Calculations on Y₈As₃PTe₄ (space group #166) with r2SCAN+rVV10 yield a shear modulus of elasticity of 48.3 GPa, a Young's modulus E of 120 GPa, a Poisson coefficient of 0.24, a volumetric mass density of 5.81 g/cc, a B of 75.6 GPa and an A^U of 0.91. With r²SCAN, we obtain for AuScSnSeS2 (space group Cmcm) a shear modulus of elasticity of 23.6 GPa, a Young's modulus E of 61.3 GPa, a Poisson coefficient of 0.30, a volumetric mass density of 5.98 g/cc, a B of 47.2 GPa and an A^U of 2.2. With r²SCAN, we obtain for Ca₅Hg₃ (space group #140) a shear modulus of elasticity of 9.1 GPa, a Young's modulus E of 25.0 GPa, a Poisson coefficient of 0.37, a volumetric mass density of 5.43 g/cc, a B of 31.5 GPa and an A^U of 3.1. Calculations on SrAg4Ga (space group Cmmm) with r²SCAN yield a shear modulus of elasticity of 27.0 GPa, a Young's modulus E of 71.7 GPa, a Poisson coefficient of 0.33, a volumetric mass density of 7.75 g/cc, a B of 69.4 GPa and an A^U of 0.15. With r²SCAN, we obtain for Y₃BiO₃ (space group #12) a shear modulus of elasticity of 47.4 GPa, a Young's modulus E of 123 GPa, a Poisson coefficient of 0.30, a volumetric mass density of 6.59 g/cc, a B of 102 GPa and an A^U of 0.18. With r²SCAN, we obtain for Y3InO (space group C2/c) a shear modulus of elasticity of 32.0 GPa, a Young's modulus E of 82.5 GPa, a Poisson coefficient of 0.29, a volumetric mass density of 5.49 g/cc, a B of 64.9 GPa and an A^U of 2.5. With r²SCAN, we obtain for La₂Cu₃InGa₄ (space group #115) a shear modulus of elasticity of 49.1 GPa, a Young's modulus E of 124 GPa, a Poisson coefficient of 0.26, a volumetric mass density of 7.38 g/cc, a B of 87.5 GPa and an A^U of 0.38. With r²SCAN, we obtain for Y₄PtAg₃ (space group #123) a shear modulus of elasticity of 30.7 GPa, a Young's modulus E of 81.8 GPa, a Poisson coefficient of 0.33, a volumetric mass density of 7.86 g/cc, a B of 81.6 GPa and an A^U of 0.07.